Simulation summary

PBE predicts that the Nb<sub>3</sub>W<sub>2</sub>Mo(11-20) surface [P3m1] (9.1 Å thick) has a WF of 4.48 eV.
PET-OMat-S+D3(BJ) (machine-learned potential) gives InGa2Al3P6 [Cm] a volume of 21.0 Å3/atom.
rev-vdW-DF2 predicts that a neutral Ta vacancy defect (site 2 of 2) in Ta<sub>2</sub>WReS<sub>8</sub> [Pmm2] (relative to the pure elements, supercell of 24 atoms) has a formation enthalpy of 7.22 eV.
r2SCAN+D3(BJ) predicts that the rutile SnO<sub>2</sub>(101) surface (10.8 Å thick) has an electron affinity χ of 6.18 eV. In experiments on SnO2 (P42/mnm), the electron affinity is 4.8 eV.
r²SCAN gives substitutional Si on the N site (next to 2 In and 4 Sc) in YSc<sub>2</sub>In<sub>2</sub>N<sub>5</sub> [Immm] (10% Si-doped) (remark: doubtful: the moment doesn't fit the electron count, so bands are partly filled on this k-mesh) a total magnetic moment per cell of 0.750 μB and a maximum local spin moment of 0.177 μB.
PBE predicts that BaCd2P2 [P-3m1] has an E<sub>f</sub> of -0.62 eV atom⁻¹.
PBE+SOC gives the PtPdGeSi(100) surface [Pmn2<sub>1</sub>] (3.6 Å thick) a DOS near E<sub>F</sub> (about ±0.2 eV) of 0.567 states/eV per atom.
MACE-MPA-0 (machine-learned potential) predicts that the (100) surface of AlPS4 [I-4] (8.3 Å film) has a γ<sub>surf</sub> of 0.30 J/m2.
PBEsol predicts that substitutional Ta on the Ru site in pyrite-type RuSe<sub>2</sub> (substitution level 1/8) (remark: doubtful: the moment doesn't fit the electron count, so bands are partly filled on this k-mesh) has a total magnetic moment per cell of 1.157 μB and a maximum local spin moment of 0.382 μB.
r²SCAN gives Ga<sub>2</sub>BP<sub>3</sub> [Pm] (remark: doubtful: it includes the strain energy of another functional's geometry) an E<sub>f</sub> of -0.30 eV atom⁻¹.
SevenNet-0 (machine-learned potential) predicts that ordered LiMg<sub>0.5</sub>Cd<sub>0.5</sub>Ag<sub>2</sub> [C2/m] has a volume of 17.9 Å3/atom.
Stillinger-Weber (force field) predicts that ordered ZnTe<sub>0.25</sub>S<sub>0.5</sub>Se<sub>0.25</sub> [Pm] has a bulk modulus K of 86 GPa.
LDA gives substitutional Au on the Co site (site 1 of 4) in Fe<sub>3</sub>Co<sub>4</sub>Ni<sub>5</sub> [Pmm2] (25% Au-doped) a DOS near E<sub>F</sub> (about ±0.4 eV) of 0.899 states/eV per atom, a spin polarization ratio near the Fermi energy of -46.97 %, a total magnetic moment per cell of 15.86 μB and a maximum local spin moment of 2.781 μB.
MACE-MPA-0 (machine-learned potential) gives the monoclinic NiWO<sub>4</sub>(001) surface (9.8 Å thick) a γ<sub>surf</sub> of 1.27 J/m2.
MEAM (force field) predicts that the fcc Co(110) surface (8.6 Å thick) has a γ<sub>surf</sub> of 2.25 J/m2. In the lab, Co (Fm-3m) shows a mean surface energy of 1.95 J/m² (solid-vapour, near melting point).
PBE+D3(BJ) predicts that substitutional Sb on the S site in TaMoSSe<sub>3</sub> [P3m1] (substitution level 1/4) has a DOS near E<sub>F</sub> (about ±0.4 eV) of 0.380 states/eV per atom.